Computed values

Q: What does DFT-r2SCAN give for Sc2TiZn3 (P4/mmm)?
A: The average partial charge on scandium by Bader partitioning is 1.44 e, the average partial charge on titanium by Bader partitioning is 1.03 e and the average partial charge on zinc by Bader partitioning is -1.30 e.